First-principles data

Crystal & Space group & Method & Remark & Conduction-band effective mass [m_e] \\
\hline
Ba$_4$Au$_2$AsP & No. 10 & r²SCAN & doubtful & 0.31 \\